Calculated properties

Q: What does r2SCAN meta-GGA give for P at the As position (site 2 of 2) in In4As3Sb in I-42m, #121 (site fraction 1/12)?
A: The lattice constant a is 6.217 Å, the lattice constant c is 12.38 Å, the mean distance from the doped site to its 4 nearest neighbours is 2.600 Å and the change in volume per atom is -0.718 %.

Q: What does PET-MAD-S 1.6 (machine-learned potential) give for Ta3Ga2N in P4132?
A: The volume is 14.2 Å³/atom.

Task: estimate the HSEsol+SOC result for the (010) surface of V5Ge in Cmmm, #65 (film thickness 6.1 Å).
Answer: calculated band gap 0.00 eV

Q: What does HSE06 hybrid DFT give for Mg2Cd3STe4 in Cm, #8?
A: The calculated band gap is 2.02 eV.

Q: What does DFT (PBEsol) give for PbGe5Se6 in P-62m, #189?
A: The volume is 22.9 Å³/atom.

Q: What does DSH give for Au at the Ge position in germanium disulphide (GeS2) in I-42d, #122 (site fraction 1/10)?
A: The net spin moment of the cell is 1 μB.

Task: estimate the MACE-MPA-0 (machine-learned potential) result for ScCoRhSn in Pmmm, #47.
Answer: elastic Debye temperature 322.9 K

Task: estimate the HSE06 hybrid DFT result for the (100) surface of LaYO2Te in I4mm, #107 (film thickness 6.0 Å).
Answer: calculated band gap 0.00 eV